DFT results

Formula	System	Method	Remark	ΔEf w.r.t. 0.75 BaTiO3 + 0.25 BiScO3 (both perovskite) [meV per formula unit]
perovskite BaTiO3 with 2 Bi for Ba and 2 Sc for Ti in 8 formula units	one quasi-random cell, stress-free	PBEsol	not checked against measurements	54.9